Calculated properties

We ran TASK on Ba$_2$CuO$_2$F in R$\bar{3}$m and found that its calculated bandgap energy is 3.19 eV.
When InAlSn2 in P4/mmm is calculated with BEEF-vdW, the lowest q = 0 optical phonon frequency ν$_{opt}$ (minus sign if imaginary) is 41.27 cm⁻¹.
We ran PET-OMat-S (machine-learned potential) on Hf$_2$PbGeO$_8$ in Cmm2 and found that its V/N is 12.4 Å³ per atom.
We ran r²SCAN on Ga$_4$AlSb$_5$ in Imm2 (+6.75% [001]/[010] shear strain) and found that its mean NN distance is 2.625 Å, its minimum first-shell distance around Sb is 2.619 Å and its longest Sb–X distance (X = first-shell neighbor) is 2.714 Å.
We ran GGA-PBEsol on Ir2SnPb3 in Pn-3m and found that its V/N is 23.3 Å³ per atom.
When CsLiMnTe$_2$ in I$\bar{4}$m2 (+1.6% equibiaxial strain in (001), other strain components zero) is calculated with SevenNet-0 (machine-learned potential) (remark: not the ground state; without LO-TO splitting), the highest-frequency Γ mode without LO–TO splitting is 257 cm⁻¹.
When LiScIrAs in F-43m (on the lattice of LiScIrSb) is calculated with r²SCAN, the mean NN distance is 2.780 Å and the mean distance d$_{avg}$ of the 8 nearest atoms from the As site is 2.780 Å.
We ran r²SCAN on InGa4AlSb6 in P3m1 and found that its lowest q = 0 optical phonon frequency ν$_{opt}$ (minus sign if imaginary) is 28.51 cm⁻¹.